Simulation summary

clean Si(001)-(2×1) surface, reaction Si3H8(g) → Si3H7* + H* (dissociative adsorption) at neighbouring atoms of two dimers in one row (bare Si and bare Si), 2.36 nm² simulation cell; transition-state theory on r²SCAN+rVV10 (remark: this method missed its lab check on barriers); log10(rate/s⁻¹) per free site from the gas at 1 Torr, 400 °C 3.7; log10(rate/s⁻¹) per free site from the gas at 1 Torr, 600 °C 3.0; log10(rate/s⁻¹) per free site from the gas at 1 Torr, 800 °C 2.5; log10(rate/s⁻¹) per free site from the gas at 1 Torr, 1000 °C 2.3; log10 of the surface reaction rate constant in s⁻¹, starting from the adsorbed state, at 400 °C 10.2; log10 of the surface reaction rate constant in s⁻¹, starting from the adsorbed state, at 600 °C 10.6